Computed values

Formula  Space group  System  Method  Remark  Result
an extra Rh atom in densified amorphous SiO2  -  mean over cells' lowest sites  r2SCAN  not checked against measurements; the glass is a bond-switching model; inside a band  transition level above valence band (+3/+2) -0.75 eV
bulk InF3 crystal  R-3c  etch reaction InF3(s) + Htfac(g) → InF2(tfac)(g) + HF(g) (tfac = trifluoroacetylacetonate)  RPBE//r2SCAN+rVV10  only r2SCAN+rVV10 has a lab check's verdict  overall reaction energy per atom removed 1.43 eV
Ge(111) covered by 1 ML H (one per top Ge atom)  -  etch step (*Ge)GeBr3 + Br2(g) → *GeBr + GeBr4(g) (Br2 breaking the last Ge-Ge back bond; once the site has reacted with 2 HBr), 1.25 nm² cell  HSE06-D3(BJ)//r2SCAN+rVV10  not checked against measurements  adsorption energy before reaction (negative if bound) -0.52 eV; reaction energy (from the separated reactants to the separated products) -1.58 eV
gas-phase reaction Ir(iPr-amd)3 + H2O → Ir(OH)(iPr-amd)2 + HiPr-amd  -  iPr-amd: N,N'-diisopropylacetamidinato  transition-state theory on r2SCAN-D4//PBE0-D3(BJ)  not checked against measurements; the saddle lies below the separated products; the barrier from the reactants' complex may be much higher  log10 of the rate per molecule in s⁻¹ under 100 Pa of the co-reactant (200 °C) -5.7; log10 of the rate per molecule in s⁻¹ under 100 Pa of the co-reactant (300 °C) -4.2; log10 of the rate per molecule in s⁻¹ under 100 Pa of the co-reactant (400 °C) -3.1
aluminum nitride (AlN)  -  boron–boron defect pair (BAl–BAl), charge +1, spin 1/2, about C1 symmetry, nucleus: B with 3 N at 1.52 Å, part of the defect, 2.84 Å from the atom with the most spin  r2SCAN on HSE06 geometries  in a test radical the isotropic part was over 25% off the all-electron value  isotropic ¹¹B hyperfine coupling a 0.30 MHz; axial ¹¹B hyperfine coupling b (A∥ = a + 2b) 0.67 MHz
monolayer GaSe on a polar monolayer of α-In2Se3-type In2Te3  -  2×2 on √3×√3 cells, rotated by 30°, the polar layer strained to fit, the polar layer's dipole away from GaSe, which lies on its sixfold side  HSE06 on r2SCAN+rVV10 geometries  not checked against measurements  conduction band offset (GaSe's edge minus the polar layer's) 1.292 eV; conduction band edge of GaSe relative to the vacuum below the polar layer -2.353 eV
BeSe  F-43m  cleavage on the (111) plane, cut between atomic planes 2.24 Å apart, with Be outermost on one side and Se on the other  r2SCAN  -  traction (at a rigid opening of 1.05 Å) 17.0 GPa; traction (at a rigid opening of 1.4 Å) 14.3 GPa; traction (at a rigid opening of 1.9 Å) 10.1 GPa; traction (at a rigid opening of 2.6 Å) 4.20 GPa; traction (at a rigid opening of 3.6 Å) 1.30 GPa
reaction of Si(OSiH3)2(OH)–OH (model compound for SiO2) with H3PO4 and the H3O⁺ ion that cleaves the Si–O linkage in water  -  3 further explicit waters, etchant at 1 mol/L, its parts already together, an alternative to the lowest path found, associative path  ωB97M-V/C-PCM//B3LYP-D4  this method missed its lab check  Gibbs energy barrier at 25 °C (largest rise from the reactants or any minimum reached first) 74.2 kJ/mol
vitreous GeSe2  -  one H2O molecule, at one cell's lowest site, centred 3.13 Å from the nearest atom of the undisturbed glass, closest contact H to Se 2.61 Å, at rest  r2SCAN+rVV10  a learned potential made the glass  Bader charge of the molecule -0.02 e; longest bond length in the molecule 0.972 Å; largest displacement of an atom of the glass 0.23 Å; strain energy of the glass 0.04 eV
single Ag atom adsorbed on Ta(100)  -  -  transition-state theory on r2SCAN+rVV10  this method missed its lab check on barriers  rate per path of hopping in the easiest direction (25 °C) 1700 s⁻¹; rate per path of hopping in the easiest direction (100 °C) 110000 s⁻¹; rate per path of hopping in the easiest direction (250 °C) 1.3e+07 s⁻¹; rate per path of hopping in the easiest direction (400 °C) 1.8e+08 s⁻¹
a-Ta2O5 with OH coverage of 4.7 nm⁻²  -  surface O atom (bonded to H and Ta, and to Al of the adsorbate; 2.2 Å below the adsorbate-free surface's top heavy atom) beside the adsorbed product of the step O-H* + AlEt3 → O-AlEt2* + C2H6, coverage 0.79 per nm²  r2SCAN on r2SCAN+rVV10 geometries  one small patch, and a learned potential made the glass; the surface is metastable, as it has a lower form; the product may have lower forms  Bader charge of O (ground state) -1.43 e; Bader charge of O (with the core hole, counting its charge) -0.87 e
vitreous ZnSnO3  -  one Ne atom, at one cell's bottleneck, in a ring of 4 Sn, 1 Zn and 5 O atoms, centred 1.63 Å from the nearest atom of the undisturbed glass, closest contact Ne to O 2.20 Å  r2SCAN on r2SCAN+rVV10 geometries  not checked against measurements; a learned potential made the glass; the energy may include a settling of the glass  barrier to permeation (highest point of the easiest path through the glass, relative to the free gas) 2.28 eV